Simulation summary

Compound  Symmetry  Case  Theory  Mean atomic volume [Å³/atom]
Sr$_{4}$Ag$_{3}$Sn  No. 25  +1% isotropic strain within the (001) plane  CHGNet 0.3.0 (machine-learned potential)  33.7